Crystal	Symmetry	Functional	Result
Ni4NbZr4P4	#87	r2SCAN	Zr 4d projected DOS at the Fermi level (states/eV per Zr atom) 0.81; Nb 4d projected DOS at the Fermi level (states/eV per Nb atom) 0.62; Ni 3d projected DOS at the Fermi level (states/eV per Ni atom) 0.83; P 3p projected DOS at the Fermi level (states/eV per P atom) 0.20
NiCo2Fe8	#12	r2SCAN	Fe 3d projected DOS at the Fermi level (states/eV per Fe atom) 0.36; Co 3d projected DOS at the Fermi level (states/eV per Co atom) 0.27; Ni 3d projected DOS at the Fermi level (states/eV per Ni atom) 0.80
Bi2Pd3Sr2	#12	r2SCAN+rVV10	Sr 4d projected DOS at the Fermi level (states/eV per Sr atom) 0.41; Pd 4d projected DOS at the Fermi level (states/eV per Pd atom) 0.25; Bi 6s projected DOS at the Fermi level (states/eV per Bi atom) 0.027; Bi 6p projected DOS at the Fermi level (states/eV per Bi atom) 0.49
Mo6ScS8	#148	r2SCAN	Sc 3d projected DOS at the Fermi level (states/eV per Sc atom) 0.21; Mo 4d projected DOS at the Fermi level (states/eV per Mo atom) 0.54; S 3p projected DOS at the Fermi level (states/eV per S atom) 0.15
Rh3Ti2	#139	r2SCAN	Ti 3d projected DOS at the Fermi level (states/eV per Ti atom) 0.66; Rh 4d projected DOS at the Fermi level (states/eV per Rh atom) 0.61
K3Ga2As2	Immm	r2SCAN+rVV10	Ga 4s projected DOS at the Fermi level (states/eV per Ga atom) 0.001; Ga 4p projected DOS at the Fermi level (states/eV per Ga atom) 0.48; As 4s projected DOS at the Fermi level (states/eV per As atom) 0.002; As 4p projected DOS at the Fermi level (states/eV per As atom) 0.31
Mn4Nb3B7	#63	r2SCAN	Nb 4d projected DOS at the Fermi level (states/eV per Nb atom) 0.46; Mn 3d projected DOS at the Fermi level (states/eV per Mn atom) 0.75; B 2p projected DOS at the Fermi level (states/eV per B atom) 0.089
La2ScPd4Sb3	P-4m2	r2SCAN	La 5d projected DOS at the Fermi level (states/eV per La atom) 0.63; La 4f projected DOS at the Fermi level (states/eV per La atom) 0.099; Sc 3d projected DOS at the Fermi level (states/eV per Sc atom) 0.74; Pd 4d projected DOS at the Fermi level (states/eV per Pd atom) 0.17; Sb 5s projected DOS at the Fermi level (states/eV per Sb atom) 0.016; Sb 5p projected DOS at the Fermi level (states/eV per Sb atom) 0.26
MoPd4	I4/m	r2SCAN	Mo 4d projected DOS at the Fermi level (states/eV per Mo atom) 1.74; Pd 4d projected DOS at the Fermi level (states/eV per Pd atom) 0.48
In2AuYb	#63	r2SCAN	Yb 5d projected DOS at the Fermi level (states/eV per Yb atom) 0.38; Yb 4f projected DOS at the Fermi level (states/eV per Yb atom) 0.96; Au 5d projected DOS at the Fermi level (states/eV per Au atom) 0.050; In 5s projected DOS at the Fermi level (states/eV per In atom) 0.031; In 5p projected DOS at the Fermi level (states/eV per In atom) 0.24
Ga3Cu2Sr	#63	r2SCAN	Sr 4d projected DOS at the Fermi level (states/eV per Sr atom) 0.28; Cu 3d projected DOS at the Fermi level (states/eV per Cu atom) 0.063; Ga 4s projected DOS at the Fermi level (states/eV per Ga atom) 0.016; Ga 4p projected DOS at the Fermi level (states/eV per Ga atom) 0.19
Ni6La12Sb	#204	r2SCAN	La 5d projected DOS at the Fermi level (states/eV per La atom) 1.27; La 4f projected DOS at the Fermi level (states/eV per La atom) 0.13; Ni 3d projected DOS at the Fermi level (states/eV per Ni atom) 0.28; Sb 5s projected DOS at the Fermi level (states/eV per Sb atom) 0.046; Sb 5p projected DOS at the Fermi level (states/eV per Sb atom) 0.30
YSc3Zn2	Pmc21	r2SCAN	Y 4d projected DOS at the Fermi level (states/eV per Y atom) 0.63; Sc 3d projected DOS at the Fermi level (states/eV per Sc atom) 0.51; Zn 3d projected DOS at the Fermi level (states/eV per Zn atom) 0.013
TbNiGe3	Cmmm	r2SCAN	Tb 5d projected DOS at the Fermi level (states/eV per Tb atom) 0.42; Ni 3d projected DOS at the Fermi level (states/eV per Ni atom) 0.29; Ge 4s projected DOS at the Fermi level (states/eV per Ge atom) 0.020; Ge 4p projected DOS at the Fermi level (states/eV per Ge atom) 0.14
Sr8Pt2Au3	Cmmm	r2SCAN	Sr 4d projected DOS at the Fermi level (states/eV per Sr atom) 0.67; Pt 5d projected DOS at the Fermi level (states/eV per Pt atom) 0.086; Au 5d projected DOS at the Fermi level (states/eV per Au atom) 0.030
Fe3RhIr12	P4/mmm	r2SCAN	Fe 3d projected DOS at the Fermi level (states/eV per Fe atom) 0.53; Rh 4d projected DOS at the Fermi level (states/eV per Rh atom) 1.00; Ir 5d projected DOS at the Fermi level (states/eV per Ir atom) 0.80
PrRhIn5	P4/mmm	r2SCAN	Pr 5d projected DOS at the Fermi level (states/eV per Pr atom) 0.38; Rh 4d projected DOS at the Fermi level (states/eV per Rh atom) 0.29; In 5s projected DOS at the Fermi level (states/eV per In atom) 0.040; In 5p projected DOS at the Fermi level (states/eV per In atom) 0.18
Pd2RhTi2	#63	r2SCAN	Ti 3d projected DOS at the Fermi level (states/eV per Ti atom) 0.75; Rh 4d projected DOS at the Fermi level (states/eV per Rh atom) 0.70; Pd 4d projected DOS at the Fermi level (states/eV per Pd atom) 0.13
InCu2Pd8	#12	r2SCAN	Pd 4d projected DOS at the Fermi level (states/eV per Pd atom) 0.77; Cu 3d projected DOS at the Fermi level (states/eV per Cu atom) 0.20; In 5s projected DOS at the Fermi level (states/eV per In atom) 0.069; In 5p projected DOS at the Fermi level (states/eV per In atom) 0.18
Ir2Ca13	#2	r2SCAN	Ca 3d projected DOS at the Fermi level (states/eV per Ca atom) 0.56; Ir 5d projected DOS at the Fermi level (states/eV per Ir atom) 0.098
Ga3Ag7	#12	r2SCAN	Ag 4d projected DOS at the Fermi level (states/eV per Ag atom) 0.060; Ga 4s projected DOS at the Fermi level (states/eV per Ga atom) 0.14; Ga 4p projected DOS at the Fermi level (states/eV per Ga atom) 0.51
Au8GeSb2	#12	r2SCAN	Au 5d projected DOS at the Fermi level (states/eV per Au atom) 0.086; Ge 4s projected DOS at the Fermi level (states/eV per Ge atom) 0.087; Ge 4p projected DOS at the Fermi level (states/eV per Ge atom) 0.41; Sb 5s projected DOS at the Fermi level (states/eV per Sb atom) 0.037; Sb 5p projected DOS at the Fermi level (states/eV per Sb atom) 0.44
YSc2Zn2	P4/mbm	r2SCAN	Y 4d projected DOS at the Fermi level (states/eV per Y atom) 0.79; Sc 3d projected DOS at the Fermi level (states/eV per Sc atom) 0.85; Zn 3d projected DOS at the Fermi level (states/eV per Zn atom) 0.013
Zn2LaSr2As4	#12	r2SCAN+rVV10	Sr 4d projected DOS at the Fermi level (states/eV per Sr atom) 0.059; La 5d projected DOS at the Fermi level (states/eV per La atom) 0.43; La 4f projected DOS at the Fermi level (states/eV per La atom) 0.072; Zn 3d projected DOS at the Fermi level (states/eV per Zn atom) 0.008; As 4s projected DOS at the Fermi level (states/eV per As atom) 0.035; As 4p projected DOS at the Fermi level (states/eV per As atom) 0.34
GaCo2CrC	#123	r2SCAN	Cr 3d projected DOS at the Fermi level (states/eV per Cr atom) 0.84; Co 3d projected DOS at the Fermi level (states/eV per Co atom) 0.86; Ga 4s projected DOS at the Fermi level (states/eV per Ga atom) 0.029; Ga 4p projected DOS at the Fermi level (states/eV per Ga atom) 0.16; C 2p projected DOS at the Fermi level (states/eV per C atom) 0.11
CoSc3B7	#63	r2SCAN	Sc 3d projected DOS at the Fermi level (states/eV per Sc atom) 0.58; Co 3d projected DOS at the Fermi level (states/eV per Co atom) 0.97; B 2p projected DOS at the Fermi level (states/eV per B atom) 0.12
ZnIrRhTi	#216	r2SCAN	Ti 3d projected DOS at the Fermi level (states/eV per Ti atom) 0.096; Rh 4d projected DOS at the Fermi level (states/eV per Rh atom) 0.12; Ir 5d projected DOS at the Fermi level (states/eV per Ir atom) 0.11; Zn 3d projected DOS at the Fermi level (states/eV per Zn atom) 0.002
In4Zn	#139	r2SCAN	Zn 3d projected DOS at the Fermi level (states/eV per Zn atom) 0.007; In 5s projected DOS at the Fermi level (states/eV per In atom) 0.12; In 5p projected DOS at the Fermi level (states/eV per In atom) 0.30
Sc3La13	#38	r2SCAN	La 5d projected DOS at the Fermi level (states/eV per La atom) 1.06; La 4f projected DOS at the Fermi level (states/eV per La atom) 0.13; Sc 3d projected DOS at the Fermi level (states/eV per Sc atom) 1.28
Al2GdSi2	#164	r2SCAN	Gd 5d projected DOS at the Fermi level (states/eV per Gd atom) 0.78; Gd 4f projected DOS at the Fermi level (states/eV per Gd atom) 0.057; Al 3p projected DOS at the Fermi level (states/eV per Al atom) 0.14; Si 3p projected DOS at the Fermi level (states/eV per Si atom) 0.11
SnCuNiY	#216	r2SCAN	Y 4d projected DOS at the Fermi level (states/eV per Y atom) 0.52; Ni 3d projected DOS at the Fermi level (states/eV per Ni atom) 0.53; Cu 3d projected DOS at the Fermi level (states/eV per Cu atom) 0.098; Sn 5s projected DOS at the Fermi level (states/eV per Sn atom) 0.015; Sn 5p projected DOS at the Fermi level (states/eV per Sn atom) 0.25
Rh4MoW	#12	r2SCAN	W 5d projected DOS at the Fermi level (states/eV per W atom) 0.69; Mo 4d projected DOS at the Fermi level (states/eV per Mo atom) 0.85; Rh 4d projected DOS at the Fermi level (states/eV per Rh atom) 1.00